Simulation summary

Q: What does rVV10 give for Br at the Te position (site 1 of 7) in TiMo3STe7 in Pm, #6 (1 in 14)?
A: The a-axis lattice constant is 6.223 angstrom, the cell length b is 3.571 angstrom, the c-axis lattice parameter is 13.80 angstrom, the average distance from the dopant site to its 3 nearest neighbors is 2.652 angstrom and the lattice volume change on a per-atom basis is -1.812 %.

Q: What does rVV10 give for a sheet of MoReS3Te in Pm (3 layers)?
A: The cleavage energy is 0.54 J/m2.

Q: What does PET-OMat-S (machine-learned potential) give for Mg2HgZnSe2S2 in C2, #5?
A: The aggregate shear-wave velocity V_S is 2.075 km s⁻¹ and the elastic-constant Debye temperature T_D is 237.1 K.

Measurements on undoped TiS3 (P21/m) find a band gap of 1.3 eV.
Task: estimate the vdW-DF-C09 result for Pd at the Ti position in TiS3 in P2_1/m, #11 (1 in 8).
Answer: calculated width of the largest electronic gap close to E_F 0.341 eV and calculated energy gap between occupied and unoccupied states 0.341 eV

Q: What does HSE06+D3(BJ) give for AlSCl in C2/m, #12?
A: The calculated width of the largest electronic gap close to E_F is 4.928 eV and the calculated energy gap between occupied and unoccupied states is 4.928 eV.

Task: estimate the PBEsol result for the (11-20) surface of MgYbGa4 in P-6m2 (6.5 Å film) (remark: doubtful: the cells may differ in a second way, such as a distortion that only some of them made, so their differences needn't come from the stated change).
Answer: vacuum work function 4.07 eV

Q: What does HSE06 give for Tl at the In position in InCrO2 in R-3m, #166 (1 in 7)?
A: The substitutional energy is 1.05 eV.

Q: What does WC give for a (100) slab of Ag8Sb in I4/mmm, #139 (8.7 Å film)?
A: The calculated electronic band gap is 0.00 eV.